Calculated properties

1. B1 carborundum: DFT-PBEsol unit cell dimension a 4.037 angstrom
2. Co (space group Im-3m): DFT-r2SCAN net magnetic moment μ 1.91 μB per atom [experiment: saturation moment per atom 1.41 μB (bcc)]
3. GeSiO₄ (space group Cmmm, No. 65), (100) face, thickness t = 6.1 Å: WC ionization energy 8.13 eV
4. MoWNbSi₆ (space group Fmm2, No. 42): DFT-PBEsol volume per atom 13.7 A^3/atom
5. Mo₄NbTa₂ (space group Fmm2, No. 42), W replacing Mo (W_Mo) (site 3 of 4), doped with 12.5% tungsten: optB88-vdW D(E) averaged from about 0.4 eV below to about 0.4 eV above EF 0.681 states/eV per atom
6. tetragonal thallium monoselenide (space group I4/mcm, No. 140), (101) face, thickness t = 5.4 Å: DFT-PBE surface energy 0.13 J m-2
7. hexagonal cadmium monosulfide, (112̄0) face, thickness t = 4.2 Å: PBE0@PBE electron affinity 3.24 eV [experiment: CdS (P63mc): electron affinity 4.5 eV (approximate value)]
8. TiSc₃N₄ (space group Pm3̄m, No. 221), neutral Sc monovacancy (V_Sc), 32-atom simulation cell, with respect to the elemental phases: PET-OMat-S (machine-learned potential) formation energy 5.89 eV
9. Al₄Bi₂ScLaO₁₂ (space group P4̄2m, No. 111): DFT (LDA) me* 0.40 mₑ
10. Bi₂Sb₄Te₉ (space group Cm, No. 8), nanosheet, 1 layer thick: r²SCAN+D3(BJ) electron affinity 4.24 eV
11. alpha-Pd₃Nb, (100) face, thickness t = 7.8 Å: DFT-PBE D(E) averaged from about 0.2 eV below to about 0.2 eV above EF 0.925 states/eV per atom
12. Mo₃WN₄ (space group P3̄m1, No. 164), O replacing N (O_N) (next to 6 Mo), doped with 25% oxygen: DFT (LDA) unit cell dimension a 2.800 angstrom, unit-cell edge length c 11.63 angstrom, ⟨d⟩ from the doped site to its 6 NNs 2.262 angstrom, volume change per atom 1.371 %